Simulation summary

We ran LAK on r2SCAN geometries on a Ga atom (bonded to 4 O; 3.56 Å from the defect) at interstitial H (charge -1; as a hydroxyl; nearest metals Ga at 2.4 Å, Ga at 2.6 Å, Ga at 2.7 Å, Zn at 3.0 Å and Ga at 3.2 Å) in amorphous Ga-Zn-O with Ga:Zn = 5:1 (remark: such values missed their lab check; a learned potential made the glass; metals trap two of the electrons; the sign means little, as η is near 1) and found that its quadrupole coupling C_Q of ⁷¹Ga is -7.1 MHz.